DFT results

ωB97M-V/SMD//B3LYP-D4 run on second transition state in the aqueous cleavage of the In-O bond of [In(OH)3-OSi(OH)3]⁻ (a cluster model of a silicate of In) by H2O2 (keeping its O-O bond), 3 further explicit waters, etchant at 1 mol/L, a path on which the metal first binds the new group; at this point: 2 H transfers finished: Wiberg bond order (WBO) of the indium–oxygen bond to the leaving group = 0.33, q_IAO(central In) = 1.56 e, IAO-derived partial atomic charge on the O being displaced = -0.98 e
ωB97M-V/SMD//B3LYP-D4 run on second transition state in the aqueous cleavage of the In-O bond of In(OH)2(H2O)-OIn(OH)2(H2O) (a cluster model of In2O3) by oxalic acid, 3 further explicit waters, etchant at 1 mol/L, a path on which the metal first binds the new group; at this point: In-O forms finished: Wiberg bond order (WBO) of the indium–oxygen bond to the leaving group = 0.36, q_IAO(central In) = 1.59 e, IAO-derived partial atomic charge on the O being displaced = -0.89 e, bond order (Wiberg) of the nascent In–O bond = 0.05